Calculated properties

formula, symmetry, case, functional, remark, result
bare (010) face of beta-phase Ga2O3, -, "reaction GaCl3(PEt3)* + PEt3(g) → GaCl3(PEt3)2* at a top Ga atom (originally bonded to 3 O), periodic surface cell, 1.37 nm² in area", RPBE//r2SCAN+rVV10, "not checked against measurements; a state may be metastable; crowded by its periodic images; the surface is metastable, as it has a lower form", ligand-uptake reaction energy 1.68 eV
hydroxylated α-cristobalite SiO2(101) with 4.9 single silanols per nm², -, "reaction O-SiH2(NHtBu)* + OH → O-SiH(NHtBu)(OH)* + H (ligand's substitution by a radical; following O-H* + SiH2(NHtBu)2 → O-SiH2(NHtBu)* + tBuNH2; the grafted Si is bonded to one O of the surface), slab model with a 1.63 nm² lateral cell", HSE06-D3(BJ)//r2SCAN+rVV10, not checked against measurements; other bonds change too, energy change on going from the separated reactants to the separated products -0.06 eV
interstitial O defect in the near-interface region of an amorphous Al2O3/bixbyite In2O3(001) stack, -, "inside the amorphous Al2O3 film, 0.4 Å off interface 2, +2 state bonded to 2 aluminum and 1 indium, -2 state bonded to 4 aluminum", HSE06 hybrid DFT, one site in one model; the defect moves or rebonds away from this site; its depth differs with its charge, "total spin magnetic moment (q = +1) 1 μB; closest-neighbor bond length of the O atom, to Al, charge state +1 1.831 angstrom; IAO charge of the O atom, charge state +1 -0.84 e; largest Hirshfeld-projected spin on any one atom, an O atom, charge state +1 0.49 μB"
NH2-decorated Si dangling bond with three Si back-bonds near the Si2N2O/Si(001) interface, -, "z = 1.0 Å into Si, with z = 0 at interface 2", HSE06 hybrid DFT, "one site in one model; the site was built around H, so may be tight; a lower structure may be missing; the passivant also bonds to other atoms; its depth differs with its charge; not checked against measurements", "BE relative to a free NH2 radical (positive = bound), charge state 0 initial and final 3.07 eV; binding energy (positive if bound) relative to a free NH2 radical, Fermi level at the VBM of Si 3.07 eV; binding energy (positive if bound) relative to a free NH2 radical, Fermi level at mid-gap of Si 3.07 eV; E_b (>0 bound, free NH2 radical reference) with E_F at the CBM of Si 2.87 eV"
gas-phase dissociation Si(OMe)3(Me-amd) → Si(OMe)3 + Me-amd, -, "Me-amd: N,N'-dimethylacetamidinato", ωB97M-V//ωB97X-D3(BJ), not checked against measurements, 0 K bond dissociation energy 4.51 eV
amorphous SiO_x (x = 1.5) in a supercell of composition Si44O66, -, "reaction Si-Si + HCl → Si-Cl + H-Si of one molecule with one Si-Si bond, breaking one 2.38 Å bond picked to give a low-energy transition state, where the target Si bonds to 3 O and 1 Si and the outgoing Si to 2 O and 2 Si, making angles of 108°, 108° and 115° with the bond being broken", r2SCAN+rVV10, "barely checked against measurements; the glass is a bond-switching model; other bonds change too; probably about 0.2 eV too low, to judge by coupled cluster on molecules; the highest of 2 saddles", TS energy (relative to the isolated molecule and bare glass) 0.74 eV; reaction barrier measured from the molecule's most stable state beside the bond 1.16 eV
monoclinic HfO2, P21/c, "interstitial Li atom paired with a Si-on-Hf substitution (Li_i–Si_Hf), charge 0, spin 1/2, about C1 symmetry, nucleus: O with 1 Li at 2.04 Å and 3 Hf at 2.10 to 2.15 Å, 2.87 Å from the atom with the most spin", HSE06 hybrid DFT, this charge is never the stable one, p-orbital spin population in the atom's PAW sphere 0.023 electrons
BAs (F-43m) with a substitutional beryllium concentration of 2.3×10²¹ cm⁻³ (6.25% of the boron sublattice), -, "periodically doped with neutral impurities, r2SCAN cell parameters from before doping, excluding SOC", HSE06 on r2SCAN geometries, this method missed its lab check, conductivity effective mass of the undoped host with the same number of holes in the rigid-band model 0.380 m_0; unscreened free-carrier plasma energy from rigid emptying of the undoped host's valence bands to the same hole concentration 2.88 eV
Ti2AlN, P63/mmc, "MAX phase, (10-10)[-12-10] shear, other stresses relaxed", RPBE, the same calculation in r2SCAN missed its lab check, ideal shear strength (first maximum of the true stress) 19.9 GPa
"*MoCl4 → *MoCl3 + *Cl on CO*-precovered Mo(110), 10.7 CO* nm⁻²", -, slab area 1.12 × 10⁻¹⁴ cm² per cell, harmonic transition-state theory on r2SCAN+rVV10//rev-vdW-DF2, "the same calculation in rev-vdW-DF2 missed its lab check on clean surfaces' barriers; the saddle has no imaginary mode on a rigid slab; may be too fast, as any rise to the separated fragments isn't counted", "log10 of the reactive sticking coefficient at 300 °C, neglecting site blocking by the layer 0.0"
the product complex of the gas-phase ligand exchange In(CH3)2F + Al(CH3)3 → In(CH3)3 + Al(CH3)2F, -, singlet, ωB97X-D3(BJ), -, d(Al–F) for the bond formed by the reaction 1.78 angstrom; aluminum-fluorine bond order from Mayer analysis for the bond that the reaction forms 0.70
a single Ni adatom on Pd(100), -, -, transition-state theory on r2SCAN+rVV10 with PBEsol's prefactor, this method missed its lab check on barriers; the slab's magnetism may be an artefact, site-to-site jump frequency per path along the easiest direction at 25 °C 0.0063 s⁻¹; site-to-site jump frequency per path along the easiest direction at 100 °C 5.9 s⁻¹; site-to-site jump frequency per path along the easiest direction at 250 °C 14000 s⁻¹; site-to-site jump frequency per path along the easiest direction at 400 °C 1.1e+06 s⁻¹
one Ca atom on free-standing monolayer 1H-MoTe2 with one Mo vacancy, -, -, RPBE on r2SCAN+rVV10 geometries, not checked against measurements; a trap on the path costs more to leave; leaving the opening costs more, penetration barrier through the sheet from the landing site 0.76 eV
gaseous Se(OMe)2, -, name: dimethoxoselenium, G0W0@ωB97X-D3(BJ)//ωB97X-D3(BJ), -, "binding energy of occupied level 1 counted down from the HOMO, degenerate levels counted once 8.7 eV; binding energy of occupied level 2 counted down from the HOMO, degenerate levels counted once 11.0 eV; binding energy of occupied level 3 counted down from the HOMO, degenerate levels counted once 12.6 eV; binding energy of occupied level 4 counted down from the HOMO, degenerate levels counted once 14.5 eV; binding energy of occupied level 5 counted down from the HOMO, degenerate levels counted once 15.5 eV; binding energy of occupied level 6 counted down from the HOMO, degenerate levels counted once 15.8 eV"
amorphous ternary oxide containing indium and gallium in a mole ratio of 1 to 1, -, "In atom (bonded to 6 O; 3.52 Å from the defect) at an O vacancy holding two H (charge +2; as one H on metal and a hydroxyl; the missing O was bonded to 3 In and 1 Ga; nearest metals In at 2.0 Å, In at 2.2 Å, Ga at 2.4 Å, In at 2.8 Å and In at 3.8 Å)", HSE06 on r2SCAN geometries, "such values missed their lab check, which had only other elements; a learned potential made the glass", C_Q(¹¹⁵In) -104 MHz
3C-SiC, F-43m, "interstitial Cr, charge +1, 5 unpaired electrons, no free-carrier scattering", r2SCAN + T-matrix and Boltzmann transport, this method missed its lab check on dopants that give free carriers; the defect's scattering is probably a little low; leaves out scattering by the defect's spin or reorientation; may not be converged in the phonon mesh, defect concentration for a 10% reduction in lattice thermal conductivity at 300 K 3.8e+18 cm⁻³; defect concentration for a 50% reduction in lattice thermal conductivity at 300 K 6.7e+19 cm⁻³